crystal	space group	case	method	remark	result
W2VS4Se2	P3m1, No. 156	spins ferromagnetic	HSE06+D3(BJ)	-	maximum site-projected spin moment 1.227 Bohr magnetons
Ta2MnPd9	I4/mmm, No. 139	-2.4% uniaxial strain along [100]	MACE-MPA-0 (machine-learned potential)	not the ground state	cell volume per atom 15.4 Å3/atom